r²SCAN+rVV10 with spin–orbit coupling predicts that tungsten atom replacing sulfur in a free-standing 2H-WS2 monolayer (remark: such values missed their lab check) has a transition level above valence band (+1/0) of 0.50 eV, a transition level below conduction band (+1/0) of 1.22 eV, a transition level relative to the vacuum level (+1/0) of -5.23 eV, a transition level above valence band (0/-1) of 1.56 eV, a transition level below conduction band (0/-1) of 0.15 eV and a transition level relative to the vacuum level (0/-1) of -4.16 eV.
r²SCAN molecular dynamics predicts that the recoil ejection of H from the surface of initially bare Si(100), with buckled dimers (p(2×2)), then modified (added HF: 1.7 per nm²) (kick along the outward normal to the H atom, which has 1 H-Si bond to the surface and lies 0.07 Å below the highest atom, 1.18 nm² cell at 0 K, one trajectory after a recoil of 3.681 eV) has a force pulling the H back (at 2.14 fs) of 2.94 eV/Å, a force pulling the H back (at 4.97 fs) of 2.40 eV/Å, a force pulling the H back (at 9.24 fs) of 0.79 eV/Å and a force pulling the H back (at 15.36 fs) of 0.32 eV/Å.
ωB97M-V/SMD//B3LYP-D4 predicts that the aqueous cleavage of the Si-O bond of Si(OH)3-OAl(OH)3⁻ (a cluster model of a silicate of Al) by F⁻ (3 further explicit waters, etchant at 1 mol/L, associative path) (remark: this method missed its lab check; continuum solvation is poor at so high a charge; includes the metal's uptake of water; the metal may hold too few waters; forms with a further bridge, which can be much lower, were left out) has a Gibbs energy of the reactant complex relative to the separated reactants (25 °C) of 18.8 kJ/mol, a Gibbs energy of the first transition state relative to the separated reactants (Si-F forms, 25 °C) of 61.7 kJ/mol, a Gibbs energy of the intermediate relative to the separated reactants (adduct, 25 °C) of 58.1 kJ/mol, a Gibbs energy of the second transition state relative to the separated reactants (Si-O breaks and 2 H transfers, 25 °C) of 99.9 kJ/mol and a Gibbs energy of the product complex relative to the separated reactants (25 °C) of 57.0 kJ/mol.
HSE06 gives a V_Ga-B_Ga pair in GaN (gallium nitride) (charge 0, spin 3/2, about C1 symmetry, nucleus: N with 3 Ga at 1.92 to 1.94 Å, 3.91 Å from the atom with the most spin) an isotropic ¹⁴N hyperfine coupling a of 12.0 MHz, an axial ¹⁴N hyperfine coupling b (A∥ = a + 2b) of 12.3 MHz, a quadrupole coupling eQVzz/h of ¹⁴N of 4.00 MHz, a field-gradient asymmetry η of 0.05, a net spin on the atom (in its Voronoi cell) of 0.812 electrons and a net s spin on the atom (in its PAW sphere) of 0.023 electrons.
r²SCAN gives an O atom (bonded to 2 In and 2 Zn at 1.95 to 2.27 Å) in amorphous In-Ga-Zn-O (In:Ga:Zn = 5:1:6) (defect-free, quenched sample 1) (remark: such values missed their lab check; a learned potential made the glass) a quadrupole coupling C_Q of ¹⁷O of 1.19 MHz and a field-gradient asymmetry η of 0.36.
r²SCAN+rVV10 predicts that Ti-doped monoclinic HfO2 (P21/c) with 6.25% of cation sites substituted (clamped to the polar phase's (001) plane at +2% biaxial strain, in its own lowest orientation, one quasi-random Hf30Ti2O64 cell) has a monoclinic angle of 99.6 degrees, a volume per cation site of 34.12 Å³ and a mean in-plane stress (positive if tensile) of -0.2 GPa.
CCSD(T)//ωB97X-D3(BJ) gives the gas-phase dissociative electron attachment e⁻ + TiF(OH) → Ti(OH) + F⁻ (remark: not checked against measurements; a ground state's spin is unsure) a thermochemical threshold energy at 0 K of 3.44 eV.
optB88-vdW//r²SCAN+rVV10 predicts that the reaction Ru(tmm)(CO)3 → Ru(tmm)(CO)2* + CO (Ru(tmm)(CO)3 = tricarbonyl(trimethylenemethane)ruthenium) at a full inhibitor layer of (3-aminopropyl)triethoxysilane (bound by APTES + H* → SiC7H18NO2* + C2H6O; 1.4 per nm²) on amorphous SiO2 with 4.1 OH per nm² (1.45 nm² cell) (remark: not checked against measurements; from a constrained structure, not a true saddle; one patch of a glass that a learned potential made; the slab has a lower form) has a transition-state energy (relative to the separated reactants) of 1.35 eV, an activation barrier (from the adsorbed state) of 2.17 eV and a shift of the transition-state energy by the inhibitor (inhibited less uninhibited surface, each at its best site) of 0.64 eV.
harmonic transition-state theory on RPBE//rev-vdW-DF2 predicts that the isomerization of adsorbed cyclo[BBB] to adsorbed open-chain BBB on the (110) surface of molybdenum has a log10 of the forward rate constant in s⁻¹ (200 °C) of 12.1, a log10 of the forward rate constant in s⁻¹ (300 °C) of 12.3, a log10 of the forward rate constant in s⁻¹ (400 °C) of 12.4 and a log10 of the backward rate constant in s⁻¹ (300 °C) of 4.3.
LAK on r²SCAN geometries gives an In atom (neighbours O at 2.08, 2.13, 2.14, 2.41 and 2.58 Å; nearest metal Ga at 3.10 Å; 1.93 Å from the defect) with the most spin in its sphere at an O vacancy holding one H (charge 0; as H on metal; the missing O was bonded to 3 In and 1 Ga; nearest metals In at 1.9 Å, Zn at 2.1 Å, In at 2.3 Å, Ga at 3.0 Å and Ga at 3.5 Å) in low-density a-InGaZnO4 (ρ = 5.53 g/cm³) (remark: a learned potential made the glass; this form is never the stable one in HSE06) a net s spin on the atom (in its PAW sphere) of 0.131 electrons, a net p spin on the atom (in its PAW sphere) of 0.069 electrons and a net d spin on the atom (in its PAW sphere) of 0.000 electrons.
r²SCAN gives an O atom (bonded to 2 In and 1 Ga; 3.11 Å from the defect) at interstitial H (charge +1; as a hydroxyl; nearest metals In at 2.5 Å, Ga at 2.7 Å, In at 2.7 Å, In at 2.8 Å and In at 3.1 Å) in amorphous In-Ga-Zn-O (In:Ga:Zn = 2:1:1) (remark: not checked against measurements; a learned potential made the glass; without the cell's charged background, about 0.2 eV higher per unit of positive charge; with the core hole its sign may differ) an initial-state O 1s binding-energy shift (relative to its element's mean in the defect-free film) of -0.12 eV and an initial-state O 1s binding-energy shift (relative to the same atom without the defect) of 0.07 eV.
r²SCAN+rVV10 with spin–orbit coupling predicts that Ta_Hf defect in a free-standing 1T-HfS2 monolayer (remark: depends on the cell's size; such values missed their lab check) has a transition level above valence band (-1/-2) of 2.01 eV, a transition level below conduction band (-1/-2) of -0.45 eV and a transition level relative to the vacuum level (-1/-2) of -4.63 eV.